Computed values

clean Cu(111), reaction Ru(EtCp)(dmpd) → C14H19Ru* + H* (by C-H scission; Ru(EtCp)(dmpd) = (2,4-dimethylpentadienyl)(ethylcyclopentadienyl)ruthenium) at a full inhibitor layer of butanethiol (bound by BuSH → C4H9S* + ½ H2; 6.1 per nm²), cell footprint 1.48 nm² by rev-vdW-DF2//r2SCAN+rVV10 (remark: not checked against measurements; a surface atom is drawn up, over an unknown barrier; from a constrained structure, not a true saddle; includes a rearrangement of the surface; the inhibitors move aside, over an unknown barrier) => transition-state energy (relative to the separated reactants) 3.74 eV, activation barrier (from the adsorbed state) 4.13 eV, shift of the transition-state energy by the inhibitor (inhibited less uninhibited surface, each at its best site) 3.40 eV
amorphous HfO2 surface with an OH density of 6.7 nm⁻², reaction [C6H6N]* + HfCpCl3 → Cl* + [C6H6N]Hf(C5H5)Cl2 (HfCpCl3 = trichloro(cyclopentadienyl)hafnium) at a full inhibitor layer of aniline (bound by aniline + OH* → C6H6N* + H2O; 4.2 per nm²), cell footprint 1.19 nm² by HSE06-D3(BJ)//r2SCAN+rVV10 (remark: not checked against measurements; one patch of a glass that a learned potential made) => transition-state energy (relative to the separated reactants) 0.68 eV, activation barrier (from the adsorbed state) 1.39 eV, reaction energy (from the separated reactants to the adsorbed products) -0.88 eV, reaction energy (from the separated reactants to the separated products) 0.09 eV
bare Ru(0001), reaction MeSO3H → O3SMe* + H* (by O-H scission; MeSO3H = methanesulfonic acid), 1.01 nm² cell by rev-vdW-DF2//r2SCAN+rVV10 (remark: r2SCAN+rVV10 missed its lab check on barriers) => transition-state energy (relative to the separated reactants) -0.78 eV
bare cubic TaN(100), distorted, reaction Hf(NMe2)4 → C8H23HfN4* + H* (by C-H scission, on the surface's metal atoms; Hf(NMe2)4 = tetrakis(dimethylamido)hafnium), 1.54 nm² cell by rev-vdW-DF2//r2SCAN+rVV10 (remark: r2SCAN+rVV10 missed its lab check on barriers; a structure isn't fully relaxed; its electronic state is in doubt; the ideal slab's distortion is peculiar to this cell) => transition-state energy (relative to the separated reactants) -2.83 eV